When Ir₃MgSi₇ (R3̄c) is calculated with DFT (r2SCAN), the per-axis rms displacement of Mg atoms from equilibrium at 298 K is 0.118 angstrom, the per-axis rms displacement of Ir atoms from equilibrium at 298 K is 0.053 angstrom and the per-axis rms displacement of Si atoms from equilibrium at 298 K is 0.070 angstrom. When DyO₆SbSr₂ (P2₁/c) is calculated with DFT (r2SCAN), the per-axis rms displacement of Sr atoms from equilibrium at 298 K is 0.086 angstrom, the per-axis rms displacement of Dy atoms from equilibrium at 298 K is 0.060 angstrom, the per-axis rms displacement of Sb atoms from equilibrium at 298 K is 0.052 angstrom and the per-axis rms displacement of O atoms from equilibrium at 298 K is 0.089 angstrom. When AlCuMg₂Se₄ (I4̄2m) is calculated with DFT (r2SCAN), the per-axis rms displacement of Cu atoms from equilibrium at 298 K is 0.143 angstrom, the per-axis rms displacement of Mg atoms from equilibrium at 298 K is 0.117 angstrom, the per-axis rms displacement of Al atoms from equilibrium at 298 K is 0.102 angstrom and the per-axis rms displacement of Se atoms from equilibrium at 298 K is 0.104 angstrom. When Au3In (Pmmn) is calculated with DFT (r2SCAN), the per-axis rms displacement of Au atoms from equilibrium at 298 K is 0.145 angstrom and the per-axis rms displacement of In atoms from equilibrium at 298 K is 0.125 angstrom. We ran r2SCAN+rVV10 on PbSb₂Te₄ (R3̄m) and found that its per-axis rms displacement of Pb atoms from equilibrium at 298 K is 0.120 angstrom, its per-axis rms displacement of Sb atoms from equilibrium at 298 K is 0.123 angstrom and its per-axis rms displacement of Te atoms from equilibrium at 298 K is 0.105 angstrom. We ran r2SCAN+rVV10 on SnSO4 (Pnma) and found that its per-axis rms displacement of Sn atoms from equilibrium at 298 K is 0.135 angstrom, its per-axis rms displacement of S atoms from equilibrium at 298 K is 0.112 angstrom and its per-axis rms displacement of O atoms from equilibrium at 298 K is 0.147 angstrom. When MgScGaO4 (Imma) is calculated with DFT (r2SCAN), the per-axis rms displacement of Mg atoms from equilibrium at 298 K is 0.070 angstrom, the per-axis rms displacement of Sc atoms from equilibrium at 298 K is 0.062 angstrom, the per-axis rms displacement of Ga atoms from equilibrium at 298 K is 0.060 angstrom and the per-axis rms displacement of O atoms from equilibrium at 298 K is 0.068 angstrom. When Ca₅MgTe₆ (C2/m) is calculated with r2SCAN+rVV10, the per-axis rms displacement of Ca atoms from equilibrium at 298 K is 0.110 angstrom, the per-axis rms displacement of Mg atoms from equilibrium at 298 K is 0.140 angstrom and the per-axis rms displacement of Te atoms from equilibrium at 298 K is 0.102 angstrom. When Na₆O₆W (R3̄) is calculated with DFT (r2SCAN), the per-axis rms displacement of Na atoms from equilibrium at 298 K is 0.103 angstrom, the per-axis rms displacement of W atoms from equilibrium at 298 K is 0.067 angstrom and the per-axis rms displacement of O atoms from equilibrium at 298 K is 0.086 angstrom. We ran DFT (r2SCAN) on BiRhTi (F4̄3m) and found that its per-axis rms displacement of Ti atoms from equilibrium at 298 K is 0.077 angstrom, its per-axis rms displacement of Rh atoms from equilibrium at 298 K is 0.076 angstrom and its per-axis rms displacement of Bi atoms from equilibrium at 298 K is 0.075 angstrom. We ran DFT (r2SCAN) on In₂O₈SnTe (Cmmm) and found that its per-axis rms displacement of In atoms from equilibrium at 298 K is 0.064 angstrom, its per-axis rms displacement of Sn atoms from equilibrium at 298 K is 0.062 angstrom, its per-axis rms displacement of Te atoms from equilibrium at 298 K is 0.053 angstrom and its per-axis rms displacement of O atoms from equilibrium at 298 K is 0.081 angstrom. We ran DFT (r2SCAN) on Ca2PdF6 (Cmce) and found that its per-axis rms displacement of Ca atoms from equilibrium at 298 K is 0.083 angstrom, its per-axis rms displacement of Pd atoms from equilibrium at 298 K is 0.078 angstrom and its per-axis rms displacement of F atoms from equilibrium at 298 K is 0.103 angstrom. We ran DFT (r2SCAN) on C₆Mn₂₃ (Fm3̄m) and found that its per-axis rms displacement of Mn atoms from equilibrium at 298 K is 0.065 angstrom and its per-axis rms displacement of C atoms from equilibrium at 298 K is 0.075 angstrom. When Cu2ZnGeSe4 (I-4) is calculated with DFT (r2SCAN), the per-axis rms displacement of Cu atoms from equilibrium at 298 K is 0.127 angstrom, the per-axis rms displacement of Zn atoms from equilibrium at 298 K is 0.114 angstrom, the per-axis rms displacement of Ge atoms from equilibrium at 298 K is 0.092 angstrom and the per-axis rms displacement of Se atoms from equilibrium at 298 K is 0.097 angstrom. We ran DFT (r2SCAN) on CaO₃P (P2₁/c) and found that its per-axis rms displacement of Ca atoms from equilibrium at 298 K is 0.098 angstrom, its per-axis rms displacement of P atoms from equilibrium at 298 K is 0.091 angstrom and its per-axis rms displacement of O atoms from equilibrium at 298 K is 0.114 angstrom. When BaBiNa (P6̄2m) is calculated with r2SCAN+rVV10, the per-axis rms displacement of Na atoms from equilibrium at 298 K is 0.149 angstrom, the per-axis rms displacement of Ba atoms from equilibrium at 298 K is 0.120 angstrom and the per-axis rms displacement of Bi atoms from equilibrium at 298 K is 0.114 angstrom. When CaFeO₈P₂Sr (P1̄) is calculated with r2SCAN+U, the per-axis rms displacement of Sr atoms from equilibrium at 298 K is 0.095 angstrom, the per-axis rms displacement of Ca atoms from equilibrium at 298 K is 0.088 angstrom, the per-axis rms displacement of Fe atoms from equilibrium at 298 K is 0.088 angstrom, the per-axis rms displacement of P atoms from equilibrium at 298 K is 0.076 angstrom and the per-axis rms displacement of O atoms from equilibrium at 298 K is 0.100 angstrom. We ran r2SCAN+U on KO₈S₂V (R3̄) and found that its per-axis rms displacement of K atoms from equilibrium at 298 K is 0.164 angstrom, its per-axis rms displacement of V atoms from equilibrium at 298 K is 0.093 angstrom, its per-axis rms displacement of S atoms from equilibrium at 298 K is 0.094 angstrom and its per-axis rms displacement of O atoms from equilibrium at 298 K is 0.118 angstrom. We ran DFT (r2SCAN) on Li₈N₂Se (I4₁md) and found that its per-axis rms displacement of Li atoms from equilibrium at 298 K is 0.131 angstrom, its per-axis rms displacement of N atoms from equilibrium at 298 K is 0.086 angstrom and its per-axis rms displacement of Se atoms from equilibrium at 298 K is 0.111 angstrom. We ran DFT (r2SCAN) on Zr4RhZn (P4/mmm) and found that its per-axis rms displacement of Zr atoms from equilibrium at 298 K is 0.076 angstrom, its per-axis rms displacement of Rh atoms from equilibrium at 298 K is 0.103 angstrom and its per-axis rms displacement of Zn atoms from equilibrium at 298 K is 0.101 angstrom. We ran r2SCAN+U on F₂MgMnO₈P₂V (P1̄) and found that its per-axis rms displacement of Mg atoms from equilibrium at 298 K is 0.082 angstrom, its per-axis rms displacement of Mn atoms from equilibrium at 298 K is 0.091 angstrom, its per-axis rms displacement of V atoms from equilibrium at 298 K is 0.070 angstrom, its per-axis rms displacement of P atoms from equilibrium at 298 K is 0.068 angstrom, its per-axis rms displacement of O atoms from equilibrium at 298 K is 0.096 angstrom and its per-axis rms displacement of F atoms from equilibrium at 298 K is 0.095 angstrom. We ran DFT (r2SCAN) on Al₃Ti (I4/mmm) and found that its per-axis rms displacement of Ti atoms from equilibrium at 298 K is 0.060 angstrom and its per-axis rms displacement of Al atoms from equilibrium at 298 K is 0.073 angstrom. We ran DFT (r2SCAN) on MgSe₂ (Pnnm) and found that its per-axis rms displacement of Mg atoms from equilibrium at 298 K is 0.116 angstrom and its per-axis rms displacement of Se atoms from equilibrium at 298 K is 0.102 angstrom. When Co₂SiV (Fm3̄m) is calculated with DFT (r2SCAN), the per-axis rms displacement of Co atoms from equilibrium at 298 K is 0.064 angstrom, the per-axis rms displacement of V atoms from equilibrium at 298 K is 0.060 angstrom and the per-axis rms displacement of Si atoms from equilibrium at 298 K is 0.066 angstrom. We ran r2SCAN+rVV10 on CaK₂MgSb₂ (P4̄m2) and found that its per-axis rms displacement of K atoms from equilibrium at 298 K is 0.165 angstrom, its per-axis rms displacement of Ca atoms from equilibrium at 298 K is 0.116 angstrom, its per-axis rms displacement of Mg atoms from equilibrium at 298 K is 0.125 angstrom and its per-axis rms displacement of Sb atoms from equilibrium at 298 K is 0.117 angstrom. We ran DFT (r2SCAN) on F₆RuSr (P1̄) and found that its per-axis rms displacement of Sr atoms from equilibrium at 298 K is 0.107 angstrom, its per-axis rms displacement of Ru atoms from equilibrium at 298 K is 0.083 angstrom and its per-axis rms displacement of F atoms from equilibrium at 298 K is 0.122 angstrom. When GeSb2Te4 (Pbam) is calculated with r2SCAN+rVV10, the per-axis rms displacement of Ge atoms from equilibrium at 298 K is 0.141 angstrom, the per-axis rms displacement of Sb atoms from equilibrium at 298 K is 0.158 angstrom and the per-axis rms displacement of Te atoms from equilibrium at 298 K is 0.149 angstrom. When BaLa2Sc2O7 (P42/mnm) is calculated with DFT (r2SCAN), the per-axis rms displacement of Ba atoms from equilibrium at 298 K is 0.085 angstrom, the per-axis rms displacement of La atoms from equilibrium at 298 K is 0.069 angstrom, the per-axis rms displacement of Sc atoms from equilibrium at 298 K is 0.063 angstrom and the per-axis rms displacement of O atoms from equilibrium at 298 K is 0.090 angstrom. We ran DFT (r2SCAN) on DyNaS₂ (R3̄m) and found that its per-axis rms displacement of Na atoms from equilibrium at 298 K is 0.130 angstrom, its per-axis rms displacement of Dy atoms from equilibrium at 298 K is 0.085 angstrom and its per-axis rms displacement of S atoms from equilibrium at 298 K is 0.089 angstrom. When CrNiS₄Ti (Imma) is calculated with DFT (r2SCAN), the per-axis rms displacement of Ni atoms from equilibrium at 298 K is 0.086 angstrom, the per-axis rms displacement of Cr atoms from equilibrium at 298 K is 0.078 angstrom, the per-axis rms displacement of Ti atoms from equilibrium at 298 K is 0.100 angstrom and the per-axis rms displacement of S atoms from equilibrium at 298 K is 0.081 angstrom. We ran DFT (r2SCAN) on kesterite-type Cu₂GeS₄Zn and found that its per-axis rms displacement of Cu atoms from equilibrium at 298 K is 0.117 angstrom, its per-axis rms displacement of Zn atoms from equilibrium at 298 K is 0.103 angstrom, its per-axis rms displacement of Ge atoms from equilibrium at 298 K is 0.083 angstrom and its per-axis rms displacement of S atoms from equilibrium at 298 K is 0.089 angstrom. When As₂Co₂O₈Sr (R3̄) is calculated with r2SCAN+U, the per-axis rms displacement of Sr atoms from equilibrium at 298 K is 0.140 angstrom, the per-axis rms displacement of Co atoms from equilibrium at 298 K is 0.080 angstrom, the per-axis rms displacement of As atoms from equilibrium at 298 K is 0.073 angstrom and the per-axis rms displacement of O atoms from equilibrium at 298 K is 0.100 angstrom.